Calculated properties

crystal & method & remark & defect segregation energy with respect to bulk MoSi2 (negative = bound) [eV] \\
\hline
diffusion of the interstitial O along the (114)[1-10] symmetric tilt grain boundary in C11b MoSi2 & DFT-r2SCAN & not checked against measurements & -2.77 \\